DFT results

## Sc8BiSbTe6 [Immm]
SevenNet-l3i5 (machine-learned potential) results
Hill shear modulus: 27.94 GPa
VRH Young's modulus: 73.20 GPa
ω_max(Γ) of the simulation cell: 195.4 cm^-1
formation energy referenced to the Cmmm phases of Sc4SbTe3 and Sc4BiTe3: 0.185 meV/atom
νH: 0.310
polycrystalline longitudinal sound velocity: 4.149 km s⁻¹

## La6AlSb2 (10-10) surface [P-62m], 22.0-Å-thick slab
HSE06 results
electronic DOS in a window of about ±0.2 eV centered on the Fermi energy: 1.077 states/eV per atom